* SiC [P63mc], N interstitial at the Si-core 90° basal Shockley partial dislocation, 4H polytype, Burgers vector 1/3⟨1-100⟩, line along ⟨11-20⟩, glide plane (0001), core structure: glide set, with the single-period reconstruction, one defect per 12.3 Å of line: r²SCAN (remark: this method missed its lab check in Si) binding energy to the dislocation (positive = attractive) at a Fermi level 0.51 eV above the VBM 4.12 eV, binding energy to the dislocation (positive = attractive) at a Fermi level 2.07 eV above the VBM 3.79 eV
* Si [Fd-3m], V interstitial at the perfect screw dislocation, Burgers vector 1/2⟨110⟩, line along ⟨110⟩, core structure: glide set, reconstructed with a double period, one defect per 15.4 Å of line: r²SCAN (remark: this method missed its lab check; the clean core has a lower form, which was corrected for) binding energy to the dislocation (positive = attractive) at a Fermi level 0.21 eV above the VBM 0.41 eV, binding energy to the dislocation (positive = attractive) at a Fermi level 0.57 eV above the VBM 0.69 eV
* GaAs [F-43m], Ga vacancy at the Ga core of the perfect 60° dislocation, Burgers vector 1/2⟨110⟩, line along ⟨110⟩, glide plane (111), core structure: glide set, with a 5/7 ring and a single period, one defect per 16.0 Å of line: r²SCAN (remark: this method missed its lab check in Si; includes the potential of a charged line, which depends on the cell) binding energy to the dislocation (positive = attractive) at a Fermi level 0.16 eV above the VBM 2.52 eV, binding energy to the dislocation (positive = attractive) at a Fermi level 0.72 eV above the VBM 1.86 eV